Calculated properties

crystal & symmetry & case & method & remark & result \\
\hline
stepwise complex formation reaction [Ru(H$_{2}$O)$_{6}$]²⁺ + I⁻ ⇌ [RuI(H$_{2}$O)$_{5}$]⁺ + H$_{2}$O in aqueous medium & - & - & ωB97M-V/C-PCM//B3LYP-D4 with no outer waters & the same calculation in ωB97M-V/SMD missed its lab check & binding constant expressed as log10 K at 25 °C 6.1 \\
H interstitial near the SiO$_{2}$–Si(110) interface & - & 3.0 Å from interface 2 in a-SiO$_{2}$, bonded to 1 O for q = +1 and to 1 Si for q = -1 & hybrid DFT (HSE06) & one site in one model; its rebonding leaves an atom further out short of a bond; the H stays a proton, with its electrons on the stack's own atoms; this method missed its lab check & isotropic 29Si hyperfine splitting constant of the atom bearing the most spin density, in the 0 charge state -279.8 MHz \\
bare Ir(111) & - & C atom (in C4H10AlO; bonded to 3 H and C; one of 2 alike) of the adsorbed product of the step AlMe2(OiPr) → AlMe(OiPr)* + Me*, coverage 0.98 per nm² & r²SCAN ΔSCF on r²SCAN+rVV10 geometries & its lab check passed, but had no case like this; the product may have lower forms & binding energy of the C 1s photoemission line (zero at the Fermi level, calibrated using one measured line) 284.16 eV \\
a-InGaZnO (In:Ga:Zn = 1:4:1) & - & O atom (bonded to 1 In and 2 Ga; 3.64 Å from the defect) at interstitial H (charge -1; as a hydroxyl; nearest metals Ga at 2.4 Å, Ga at 2.4 Å, Ga at 2.5 Å, In at 2.6 Å and Ga at 2.8 Å) & DFT (r2SCAN) & such values missed their lab check; a learned potential made the glass; metals trap two of the electrons, and in HSE06 such forms are almost never as stable as charge +1; includes a lasting rearrangement of the glass & oxygen-17 quadrupolar coupling C_Q 5.81 MHz; electric-field-gradient (EFG) asymmetry η 0.46 \\
CH2C(C)CH adsorbed on Al/Cu-terminated θ-CuAl2(101) & - & - & rev-vdW-DF2 & - & nearest surface Al distance from adsorbate C 1.97 angstrom; nearest surface Cu distance from adsorbate C 2.01 angstrom; longest C–C bond in the adsorbed species 1.46 angstrom; d(C–H) in the adsorbate 1.10 angstrom \\
RuCp2 adsorbed on α-quartz SiO2(0001) with 9.7 F per nm² & - & coverage 0.70 × 10¹⁴ cm⁻², molecular state & r²SCAN+rVV10 & - & slab deformation energy 0.01 eV; molecular deformation energy on adsorption 0.01 eV; adsorbate-surface interaction energy relative to the deformed fragments -0.40 eV; non-local van der Waals contribution to the adsorption energy -0.33 eV \\
gallium mononitride & - & nearest-neighbor B$_{Ga}$–Be$_{Ga}$ pair, charge 0, Cs symmetry, local vibrational mode: the 3rd highest of 11 & DFT (r2SCAN) & may lie within the host's longitudinal optical band & harmonic vibrational wavenumber 781 cm-1; harmonic vibrational frequency with the defect's ¹¹B replaced by ¹⁰B 785 cm-1 \\
rutile germanium(IV) oxide & P4$_{2}$/mnm & Mn$_{Ge}$ center, μ$_{tot}$(q = 0) = 3 μB, μ$_{tot}$(q = -1) = 4 μB & hybrid DFT (HSE06) & a lower electronic state was found; such values missed their lab check & Franck–Condon relaxation energy in charge state 0 after a vertical transition from charge state -1 1.11 eV; HR factor, q = 0, starting at the q = -1 geometry 16; ħΩ (charge 0, 0/-1 configuration coordinate) 66 meV; Franck–Condon relaxation energy in charge state -1 after a vertical transition from charge state 0 1.19 eV; HR factor, q = -1, starting at the q = 0 geometry 17; ħΩ (charge -1, 0/-1 configuration coordinate) 66 meV \\
reaction TiCpCl3* → TiCpCl2* + Cl* on Al-terminated Al3Ti(110) precovered with 2.9 CH3CH(CH2)CH3 per nm² & - & slab area 1.4 × 10⁻¹⁴ cm² per cell & harmonic transition-state theory on RPBE//rev-vdW-DF2 & the layer rearranges into a higher form than its reference, and a lower one may exist; the search may have missed a lower arrangement of the layer; any barrier to entering the layer is left out; may be too fast, as any rise to the separated fragments isn't counted & log10 γ (reaction probability per gas-phase collision with the surface, no blocking by the layer, 300 °C) -23.7 \\
gaseous PtHMe(cod) & - & name: (1,5-cyclooctadiene)hydrido(methyl)platinum & ωB97M-V//ωB97X-D3(BJ) & not checked against measurements; the ion is at best metastable; a dipole-bound anion wouldn't show in this basis & electron affinity E(optimized neutral) − E(optimized anion) -0.12 eV \\
a-InZnO (In:Zn = 1:2) & - & In atom (bonded to 6 O; 2.79 Å from the defect) at interstitial H (charge -1; as a hydroxyl; nearest metals Zn at 2.5 Å, In at 2.8 Å, Zn at 2.9 Å, Zn at 3.1 Å and In at 3.1 Å) & HSE06 on r²SCAN geometries & such values missed their lab check, which had only other elements; a learned potential made the glass; it may ionize in a larger cell; metals trap two of the electrons, and in HSE06 such forms are almost never as stable as charge +1 & ¹¹⁵In nuclear quadrupole coupling constant (C_Q) -197 MHz \\
amorphous HfO$_{2}$ with a surface OH density of 6.7 nm⁻² & - & band of the Hf-Cl stretch of Cl bonded to Hf (mixed with the antisymmetric Hf-O stretch of OH bonded to two Hf; 2 modes per cell) at the reacting site before the step O-HfCl3* + H2O → O-HfCl2(OH)* + HCl (earlier: HfCl4 binds at O-H and loses Cl as HCl), computational cell 1.2 nm² in area & rev-vdW-DF2 & not checked against measurements; one small patch, and a learned potential made the glass; less sure, as it couples to atoms that were held & out-of-plane IR intensity per cell 40 km/mol \\